SrCa<sub>2</sub>O<sub>3</sub> in P-3m1
functional: r²SCAN
isochoric specific heat at 298 K: 0.597 J/(g K)